Computed values

amorphous mixed oxide of indium, gallium and zinc in the atomic proportions 3:2:1, In atom (with a share of the trapped electrons; neighbours O at 2.13, 2.20, 2.22, 2.28 and 2.59 Å; nearest metal In at 2.87 Å; 2.07 Å from the defect) at an O vacancy (charge 0; the missing O was bonded to 2 In and 2 Ga; nearest metals In at 2.1 Å, In at 2.1 Å, Ga at 2.1 Å, Ga at 2.4 Å and In at 3.5 Å)
functional: r²SCAN
remark: such values missed their lab check, which had only other elements; a learned potential made the glass
nuclear quadrupole interaction constant C_Q(¹¹⁵In): -230 MHz
EFG tensor asymmetry: 0.73

amorphous mixed oxide of indium, gallium and zinc in the atomic proportions 2:1:1, In atom (bonded to 6 O; to 5 O without the defect; 3.94 Å from the defect) at an O vacancy (charge +2; the missing O was bonded to 1 In, 1 Ga and 2 Zn; nearest metals Zn at 1.9 Å, In at 2.4 Å, Zn at 2.8 Å, Ga at 2.8 Å and Ga at 3.6 Å)
functional: HSE06 on r2SCAN geometries
remark: such values missed their lab check, which had only other elements; a learned potential made the glass; includes a lasting rearrangement of the glass; the sign means little, as η is near 1
nuclear quadrupole interaction constant C_Q(¹¹⁵In): 235 MHz

amorphous mixed oxide of indium, gallium and zinc in the atomic proportions 2:2:1, In atom (bonded to 6 O at 2.07 to 2.25 Å), pristine structure from quench run 7
functional: LAK on r2SCAN geometries
remark: such values missed their lab check, which had only other elements; a learned potential made the glass
nuclear quadrupole interaction constant C_Q(¹¹⁵In): -141 MHz

amorphous In-Ga-Zn oxide (In:Ga:Zn = 3:1:1), In atom (bonded to 5 O; to 6 O without the defect; 3.55 Å from the defect) at an O vacancy holding two H (charge +2; as one H on metal and a hydroxyl; the missing O was bonded to 1 In and 3 Zn; nearest metals In at 2.0 Å, Zn at 2.1 Å, Zn at 2.3 Å, Zn at 2.8 Å and Zn at 3.1 Å)
functional: r²SCAN
remark: such values missed their lab check, which had only other elements; a learned potential made the glass
nuclear quadrupole interaction constant C_Q(¹¹⁵In): 262 MHz
EFG tensor asymmetry: 0.47

amorphous InGaZnO4 (cooled at 3 K/ps), In atom (bonded to 6 O at 2.10 to 2.37 Å), defect-free, quenched sample 3
functional: r²SCAN
remark: such values missed their lab check, which had only other elements; a learned potential made the glass
nuclear quadrupole interaction constant C_Q(¹¹⁵In): 176 MHz
EFG tensor asymmetry: 0.58

amorphous mixed oxide of indium, gallium and zinc in the atomic proportions 5:1:6, In atom (bonded to 6 O; 3.87 Å from the defect) at interstitial H (charge -1; as H on metal; nearest metals Zn at 1.7 Å, Zn at 1.8 Å, In at 2.6 Å, In at 2.9 Å and Ga at 3.0 Å)
functional: r²SCAN
remark: such values missed their lab check, which had only other elements; a learned potential made the glass; usually not the lowest form at this charge
nuclear quadrupole interaction constant C_Q(¹¹⁵In): -214 MHz
EFG tensor asymmetry: 0.57

amorphous In-Ga-O with In:Ga = 3:1, In atom (with a share of the trapped electrons; neighbours O at 2.19, 2.20, 2.27, 2.42 and 2.44 Å; nearest metal In at 2.97 Å; 2.66 Å from the defect) at interstitial H (charge -1; as a hydroxyl; nearest metals In at 2.5 Å, In at 2.7 Å, In at 2.7 Å, In at 2.7 Å and In at 2.8 Å)
functional: LAK on r2SCAN geometries
remark: such values missed their lab check, which had only other elements; a learned potential made the glass; it may ionize in a larger cell; metals trap two of the electrons, and in HSE06 such forms are almost never as stable as charge +1
nuclear quadrupole interaction constant C_Q(¹¹⁵In): -226 MHz
EFG tensor asymmetry: 0.34

amorphous In-Zn-O with In:Zn = 5:1, In atom (bonded to 5 O; 2.66 Å from the defect) at interstitial H (charge -1; as a hydroxyl; nearest metals In at 2.4 Å, In at 2.7 Å, In at 2.7 Å, In at 2.7 Å and In at 2.8 Å)
functional: r²SCAN
remark: such values missed their lab check, which had only other elements; a learned potential made the glass; it may ionize in a larger cell; metals trap two of the electrons, and in HSE06 such forms are almost never as stable as charge +1; the sign means little, as η is near 1
nuclear quadrupole interaction constant C_Q(¹¹⁵In): -79 MHz
EFG tensor asymmetry: 0.90

amorphous In-Ga-Zn oxide (In:Ga:Zn = 3:1:2), In atom (bonded to 6 O at 2.07 to 2.55 Å), defect-free, quenched sample 1
functional: r²SCAN
remark: such values missed their lab check, which had only other elements; a learned potential made the glass
nuclear quadrupole interaction constant C_Q(¹¹⁵In): -337 MHz
EFG tensor asymmetry: 0.36

amorphous mixed oxide of indium, gallium and zinc in the atomic proportions 4:2:3, In atom (bonded to 5 O; 3.77 Å from the defect) at interstitial H (charge -1; as a hydroxyl; nearest metals In at 2.6 Å, In at 2.7 Å, In at 3.0 Å, Zn at 3.0 Å and In at 3.2 Å)
functional: HSE06 on r2SCAN geometries
remark: such values missed their lab check, which had only other elements; a learned potential made the glass; metals trap two of the electrons, and in HSE06 such forms are almost never as stable as charge +1
nuclear quadrupole interaction constant C_Q(¹¹⁵In): 130 MHz

amorphous In-Ga-Zn oxide (In:Ga:Zn = 2:1:3), In atom (bonded to 6 O; 2.88 Å from the defect) at interstitial H (charge -1; as a hydroxyl; nearest metals Zn at 2.5 Å, Zn at 2.6 Å, In at 2.7 Å, In at 2.9 Å and Zn at 2.9 Å)
functional: HSE06 on r2SCAN geometries
remark: such values missed their lab check, which had only other elements; a learned potential made the glass; it may ionize in a larger cell; metals trap two of the electrons, and in HSE06 such forms are almost never as stable as charge +1
nuclear quadrupole interaction constant C_Q(¹¹⁵In): 124 MHz

amorphous In-Ga-Zn oxide (In:Ga:Zn = 5:1:3), In atom (bonded to 5 O at 2.07 to 2.23 Å), defect-free, quenched sample 2
functional: HSE06 on r2SCAN geometries
remark: such values missed their lab check, which had only other elements; a learned potential made the glass
nuclear quadrupole interaction constant C_Q(¹¹⁵In): 124 MHz